uncovered (0001) face of ruthenium, Cl atom (bonded to 3 Ru of the surface; one of 2 alike) of reacted InCl3 (split into ClIn (on Ru) and 2 × Cl (on Ru)), coverage 0.99 per nm² by r²SCAN+rVV10 (remark: other products may be lower) → shortest bond length Cl-Ru (to the surface) 2.46 Å, longest bond length Cl-Ru (to the surface) 2.48 Å, height above the adsorbate-free surface's top heavy atom 1.9 Å